RbTiSe2, (001) film, about 8 Å thick, orientation given in the ordered crystal's axes, with sulfur in place of the outermost selenium; DFT-PBEsol; average nearest-neighbour interatomic distance 2.573 Å; out-of-plane distance between the outermost atoms 6.413 Å; nearest-neighbour distance from a substitution site to the rest of the slab 2.159 Å
RuGa2 (space group Fddd, #70), (001)-oriented surface, slab thickness = 8.7 Å; DFT (r2SCAN); average nearest-neighbour interatomic distance 2.551 Å; film thickness (nucleus to nucleus) 6.689 Å; smallest interatomic separation 2.493 Å
Ga3Al2P5 (space group C2, #5), (100)-oriented surface, slab thickness = 17.2 Å; hybrid DFT (HSE06); average nearest-neighbour interatomic distance 2.355 Å; film thickness (nucleus to nucleus) 16.79 Å; smallest interatomic separation 2.278 Å
Sc2AuGa3 (space group P3m1, #156), (11-20)-oriented surface, slab thickness = 10.8 Å; DFT (r2SCAN); average nearest-neighbour interatomic distance 2.653 Å; film thickness (nucleus to nucleus) 9.020 Å; smallest interatomic separation 2.550 Å
IrCu3 (space group P63/mmc, #194), (10-10)-oriented surface, slab thickness = 13.4 Å; DFT (r2SCAN); average nearest-neighbour interatomic distance 2.502 Å; film thickness (nucleus to nucleus) 11.64 Å; smallest interatomic separation 2.464 Å
MgAg2GeO4 (space group I-4), (100) surface, 7.5 Å film; DFT-PBEsol; average nearest-neighbour interatomic distance 1.913 Å; film thickness (nucleus to nucleus) 6.886 Å; smallest interatomic separation 1.723 Å
ScFe4As2 (space group P42/mnm, #136), (100)-oriented surface, slab thickness = 10.4 Å; DFT-PBEsol; average nearest-neighbour interatomic distance 2.376 Å; film thickness (nucleus to nucleus) 10.05 Å; smallest interatomic separation 2.278 Å
HfAuCuIn (space group F-43m), (110) surface, 4.6 Å film; DFT (r2SCAN); average nearest-neighbour interatomic distance 2.732 Å; film thickness (nucleus to nucleus) 2.862 Å; smallest interatomic separation 2.627 Å
AgCd2GaSe4 (space group I-42m, #121), (100)-oriented surface, slab thickness = 6.0 Å; hybrid DFT (HSE06); average nearest-neighbour interatomic distance 2.435 Å; film thickness (nucleus to nucleus) 6.239 Å; smallest interatomic separation 2.335 Å
Cs2UBr6 (space group Fm-3m), (111) surface, 12.7 Å film; DFT-PBEsol; average nearest-neighbour interatomic distance 2.978 Å; film thickness (nucleus to nucleus) 9.502 Å; smallest interatomic separation 2.741 Å
TlAuI6 (space group C2/m, #12), (100)-oriented surface, slab thickness = 14.4 Å; DFT (r2SCAN); average nearest-neighbour interatomic distance 2.797 Å; film thickness (nucleus to nucleus) 12.88 Å; smallest interatomic separation 2.579 Å
Ti5Sb3, (101) film, thickness ≈ 7 Å, Nb substituted for the outermost Ti; DFT-PBEsol; average nearest-neighbour interatomic distance 2.732 Å; out-of-plane distance between the outermost atoms 5.695 Å; nearest-neighbour distance from a substitution site to the rest of the slab 2.746 Å
Y5PtAu4 (space group P4/mmm, #123), (110)-oriented surface, slab thickness = 5.0 Å; DFT (r2SCAN); average nearest-neighbour interatomic distance 2.857 Å; film thickness (nucleus to nucleus) 2.595 Å; smallest interatomic separation 2.772 Å
SrIrSi (space group P213), (001) surface, 9.7 Å film; DFT (r2SCAN); average nearest-neighbour interatomic distance 2.507 Å; film thickness (nucleus to nucleus) 9.074 Å; smallest interatomic separation 2.228 Å
Cr5Co (space group Cmmm, #65), (100)-oriented surface, slab thickness = 7.9 Å; DFT-PBEsol (remark: doubtful); average nearest-neighbour interatomic distance 2.384 Å; film thickness (nucleus to nucleus) 5.981 Å; smallest interatomic separation 2.365 Å
MgNiIn (space group Pnma, #62), (010)-oriented surface, slab thickness = 8.6 Å; DFT (r2SCAN); average nearest-neighbour interatomic distance 2.555 Å; film thickness (nucleus to nucleus) 6.693 Å; smallest interatomic separation 2.513 Å
TaW2MoP4 (space group P-6m2, #187), (11-20)-oriented surface, slab thickness = 8.1 Å; DFT (r2SCAN); average nearest-neighbour interatomic distance 2.422 Å; film thickness (nucleus to nucleus) 6.775 Å; smallest interatomic separation 2.366 Å
BaMg2Si2 (space group I4/mmm), (100) surface, 11.5 Å film; DFT (r2SCAN); average nearest-neighbour interatomic distance 2.742 Å; film thickness (nucleus to nucleus) 9.358 Å; smallest interatomic separation 2.384 Å
Co8Au (space group I4/mmm, #139), (001)-oriented surface, slab thickness = 5.3 Å; DFT-PBEsol; average nearest-neighbour interatomic distance 2.366 Å; film thickness (nucleus to nucleus) 3.943 Å; smallest interatomic separation 2.327 Å
SrNbNO2 (space group I4cm, #108), (100)-oriented surface, slab thickness = 8.3 Å; hybrid DFT (HSE06); average nearest-neighbour interatomic distance 2.006 Å; film thickness (nucleus to nucleus) 7.475 Å; smallest interatomic separation 1.804 Å
YbTl3, (111) film, thickness ≈ 8 Å, In substituted for the outermost Tl; DFT-PBEsol; average nearest-neighbour interatomic distance 3.280 Å; out-of-plane distance between the outermost atoms 5.412 Å; nearest-neighbour distance from a substitution site to the rest of the slab 3.309 Å
ScAuSnS2Se (space group Cmcm), (010) surface, 21.0 Å film; hybrid DFT (HSE06); average nearest-neighbour interatomic distance 2.502 Å; film thickness (nucleus to nucleus) 19.65 Å; smallest interatomic separation 2.323 Å
RuRh2 (space group I4/mmm, #139), (001)-oriented surface, slab thickness = 11.3 Å; DFT (r2SCAN); average nearest-neighbour interatomic distance 2.621 Å; film thickness (nucleus to nucleus) 9.282 Å; smallest interatomic separation 2.604 Å
Ga4N3P (space group R3m), (11-20) surface, 6.7 Å film; DFT (r2SCAN); average nearest-neighbour interatomic distance 1.941 Å; film thickness (nucleus to nucleus) 6.441 Å; smallest interatomic separation 1.851 Å